compound & space group & functional & result \\
\hline
tetragonal Ni-Pd-Al compound NiPd₃Al₄ & P4/mmm & r2SCAN meta-GGA & nearest neighbours (Ni–Al) 2.52 Å; nearest neighbours (Pd–Al) 2.63 Å \\
LaAc2ThBi4 & P2/m & r²SCAN+rVV10 & nearest neighbours (Th–Bi) 3.26 Å; nearest neighbours (La–Bi) 3.30 Å; nearest neighbours (Ac–Bi) 3.39 Å \\
orthorhombic Ni-Rh compound NiRh₄ & Immm & r2SCAN meta-GGA & nearest neighbours (Rh–Rh) 2.56 Å; nearest neighbours (Ni–Rh) 2.62 Å \\
monoclinic Cu-Zn-Ga compound CuZnGa₃ & C2/m & r2SCAN meta-GGA & nearest neighbours (Cu–Ga) 2.45 Å; nearest neighbours (Cu–Zn) 2.47 Å \\
triclinic lithium silver fluoride LiAg₄F₇ & P1 & r2SCAN meta-GGA & nearest neighbours (Li–F) 1.89 Å; nearest neighbours (Ag–F) 2.09 Å \\
γ-Na₂MoO₄ & - & r2SCAN meta-GGA & nearest neighbours (Mo–O) 1.77 Å; nearest neighbours (Na–O) 2.29 Å \\
NaAlH2 & Pm & r2SCAN meta-GGA & nearest neighbours (Al–H) 1.65 Å; nearest neighbours (Na–H) 2.21 Å \\
monoclinic Sr-Pt-Au compound Sr₆PtAu₂ & P2₁/c & r2SCAN meta-GGA & nearest neighbours (Sr–Pt) 2.94 Å; nearest neighbours (Sr–Au) 3.18 Å \\